Y2H2IBr3 in P3m1, No. 156 by r²SCAN+rVV10 => hole eff. mass (ab plane) 1.4 mₑ
RbFe(SO4)2 in P-3 by r²SCAN+U => hole eff. mass (ab plane) 8.9 mₑ, hole effective mass along the c axis 4.7 mₑ
C16H8F4N2S2 in P21/c by r²SCAN+rVV10 => hole eff. mass (4° from a) 3.8 mₑ, hole effective mass along the b axis 3.9 mₑ, effective mass of holes at 4° to the ab-plane normal 24 mₑ
La3GeS6 in Cmc21 by r²SCAN+rVV10 => m_h* (∥ a) 2.9 mₑ, hole effective mass along the c axis 3.5 mₑ, hole effective mass along the b axis 12 mₑ
CsGeVF6 in P1, No. 1 by r²SCAN+U => hole eff. mass (4° from a) 8.8 mₑ
Mg3Ti4(PO4)6 in P-1, No. 2 by r²SCAN+U => hole eff. mass (2° from a) 18 mₑ
CdVO3 in Pnma, No. 62 by r²SCAN+U => hole effective mass along the b axis 1.4 mₑ, hole effective mass along the c axis 3.3 mₑ, m_h* (∥ a) 7.2 mₑ
Na2Nb2MoS6 in R32, No. 155 by DFT-r2SCAN => hole eff. mass (ab plane) 1.6 mₑ, hole effective mass along the c axis 0.70 mₑ
NaNbSeS in P6_3mc, No. 186 by DFT-r2SCAN => hole eff. mass (ab plane) 0.82 mₑ, hole effective mass along the c axis 0.55 mₑ
C14H11NO in P2_1, No. 4 by r²SCAN+rVV10 => hole effective mass along the b axis 1.6 mₑ, hole effective mass along the c axis 3.5 mₑ
Ba3Rh2H12 in P-3m1 by DFT-r2SCAN => hole eff. mass (ab plane) 13 mₑ, hole effective mass along the c axis 5.3 mₑ
PtSeS in P3m1, No. 156 by r²SCAN+rVV10 => hole eff. mass (ab plane) 1.2 mₑ, hole effective mass along the c axis 0.40 mₑ
C30H18F4 in P-1, No. 2 by r²SCAN+rVV10 => m* of holes at 2° from the normal to (100) 3.2 mₑ, effective mass of holes in a direction inclined at 15° to [011] 18 mₑ
V3O4F2 in Pmn2_1, No. 31 by r²SCAN+U => hole effective mass along the b axis 2.8 mₑ, m_h* (∥ a) 3.8 mₑ, hole effective mass along the c axis 7.8 mₑ
Ca2SnSe4 in Cmmm, No. 65 by r²SCAN+rVV10 => hole effective mass along the c axis 0.27 mₑ, m_h* (∥ a) 1.2 mₑ, hole effective mass along the b axis 1.8 mₑ
K2SrV3F12 in C2/m, No. 12 by r²SCAN+U => effective mass of holes at 11° to the ab-plane normal 1.6 mₑ, hole effective mass along the b axis 4.7 mₑ
BaCaMn2O5 in P4/mmm by r²SCAN+U => hole eff. mass (ab plane) 5.1 mₑ, hole effective mass along the c axis 1.9 mₑ
CuFe2(P2O7)2 in P21/c by r²SCAN+U => hole eff. mass (9° from a) 4.8 mₑ, hole effective mass along the b axis 4.9 mₑ, effective mass of holes at 9° to the ab-plane normal 15 mₑ
CaSnO3 in P21/c by DFT-r2SCAN => m* of holes at 18° from the normal to (100) 2.8 mₑ, hole effective mass along the b axis 6.4 mₑ, hole band mass in a direction inclined at 18° to [001] 11 mₑ
CsPbVO4 in P2_1/m, No. 11 by DFT-r2SCAN => m_h* (∥ a) 1.2 mₑ, hole effective mass along the b axis 3.3 mₑ
Ba2CaS3 in Immm by r²SCAN+rVV10 => hole effective mass along the b axis 0.57 mₑ, m_h* (∥ a) 1.2 mₑ, hole effective mass along the c axis 1.6 mₑ
YPSe3S in P-1, No. 2 by r²SCAN+rVV10 => effective hole mass at 2 degrees from the direction perpendicular to the a–c plane 0.97 mₑ, effective mass of holes in a direction inclined at 20° to [101] 2.0 mₑ, m* of holes at 22° from the normal to (100) 6.9 mₑ
NaLi2AgS2 in Ibam by DFT-r2SCAN => hole effective mass along the c axis 0.47 mₑ, hole effective mass along the b axis 1.1 mₑ, m_h* (∥ a) 1.1 mₑ
NaHS4 in P-1, No. 2 by r²SCAN+rVV10 => effective hole mass at 13 degrees from the direction perpendicular to the a–c plane 0.83 mₑ, effective mass of holes in a direction inclined at 14° to [101] 2.7 mₑ, effective mass of holes in a direction inclined at 17° to [10−1] 5.4 mₑ